Computed values

one-shot HSE06 on r2SCAN+rVV10 orbitals and geometries gives a Pca2_1 ZrO2 (110) slab in vacuum (8 cation layers) (c-axis polarization, substitution of 2 F for one O on both sides of the slab (1 per side, cell area 37 Å²)) (remark: not checked against measurements; the k-mesh can miss a band edge) a mean electron affinity χ of the two faces, referenced to the bulk conduction band minimum of 3.35 eV.
HSE06 on r2SCAN+rVV10 geometries gives polar o-HfO2 (010) (bulk Pmn2_1, free-standing slab, 5 cation layers) (indices defined for lattice constants 3.4, 5.1, 3.8 Å, nothing adsorbed) (remark: not checked against measurements; the k-mesh can miss a band edge) an electron affinity from the bulk band edge for the surface with the higher vacuum level of 3.26 eV and an electron affinity measured from the bulk E_C to the lower of the two surface vacuum levels of 2.55 eV.
one-shot HSE06 on r2SCAN+rVV10 orbitals and geometries predicts that a free-standing (110) film of 8 cation layers cut from polar orthorhombic (Pca21) Hf0.5Zr0.5O2 (polar axis c, Hf and Zr in alternate planes, with 2 H2O taken up on each face per 37 Å² cell) (remark: not checked against measurements; sensitive to the arrangement of H; the k-mesh can miss a band edge) has an electron affinity from the bulk band edge for the surface with the higher vacuum level of 1.73 eV and an electron affinity measured from the bulk E_C to the lower of the two surface vacuum levels of 1.61 eV.
r2SCAN+rVV10 gives an isolated TiO2(001) slab of 6 cation layers cleaved from bulk anatase (I41/amd) (2×2 cell, with 1 × (O replaced by 2 F) on each face per 57 Å² cell) (remark: not checked against measurements; the k-mesh can miss a band edge) a mean electron affinity χ of the two faces, referenced to the bulk conduction band minimum of 5.45 eV.